When AlZrSc2 (space group #139) is calculated with DFT-r2SCAN, the scandium 3d density of states at the Fermi energy per eV per scandium atom is 1.07, the zirconium 4d density of states at the Fermi energy per eV per zirconium atom is 1.31 and the aluminum 3p density of states at the Fermi energy per eV per aluminum atom is 0.25.

We ran DFT-r2SCAN on RhNi6Fe (space group #187) and found that its iron 3d density of states at the Fermi energy per eV per iron atom is 0.24, its nickel 3d density of states at the Fermi energy per eV per nickel atom is 0.95 and its rhodium 4d density of states at the Fermi energy per eV per rhodium atom is 0.83.